- In4GaAl3P8 (space group Pm): HSE06 calculated largest energy gap near the Fermi level 1.912 eV, calculated electronic gap between occupied and empty levels 1.912 eV